formula  symmetry  case  measured  method  remark  result
ordered Ba0.5Ca0.5PdSi  Pmm2, #25  -  -  PET-MAD-S 1.6 (machine-learned potential)  -  lowest optical phonon at the zone centre (negative if imaginary) 76.60 cm⁻¹
Pt4Co2Ge3  Amm2  +1% biaxial strain in the (001) plane  -  LAK  -  theoretical band gap 0.00 eV
Ag3Cu2NiSn2  Pmm2, #25  -  -  PBE  -  density of states within about 0.2 eV of the Fermi level 0.335 states/eV per atom
ordered Cd0.25Zn0.75Se0.25Te0.75  P3m1, #156  at 4.5 GPa  -  HSE06@PBE  -  theoretical smallest direct gap 1.089 eV
BaZrAl8  C2/m, #12  +1.2% uniaxial strain along [010]  -  MACE-MPA-0 (machine-learned potential)  -  energy relative to the unstrained cell 0.520 meV/atom; uniaxial stress, positive in tension 0.646 GPa
NbCr2O6  Aea2  -  -  PBE+U  -  lattice constant a 5.349 Å; lattice constant b 15.92 Å; lattice constant c 5.391 Å
NiAuSn8  C222, #21  +3% biaxial strain in the (001) plane, other dimensions held  -  PBEsol  doubtful  energy relative to the unstrained cell 18.56 meV/atom
AlB5P6  P-6m2, #187  -  -  PBE+D3(BJ)  -  energy of formation 0.36 eV per atom
bcc calcium metal  -  -  Ca (fcc, Fm-3m): band gap = 0 eV (a metal, no gap)  PBEsol  -  theoretical band gap 0.00 eV
BaNbO2S  P4/mmm, #123  -  -  PBE  -  density of states within about 0.2 eV of the Fermi level 0.265 states/eV per atom; shear modulus (Hill average) 67.14 GPa; Young's modulus (Hill average) 170.1 GPa; elastic constant C11 251.0 GPa; elastic constant C12 127.1 GPa; elastic constant C13 41.49 GPa
w-BN  P63mc  -2.4% uniaxial strain along [11-20], other dimensions held  -  PBE  -  energy relative to the unstrained cell 10.51 meV/atom; uniaxial stress, positive in tension -23.93 GPa
CdMnSe2  Cm, #8  -  -  PBEsol  -  lattice constant a 7.166 Å; lattice constant b 4.209 Å; lattice constant c 6.838 Å; density 5.238 g/cm³; mean distance to the nearest neighbour 2.518 Å; β of the conventional cell 90.62 °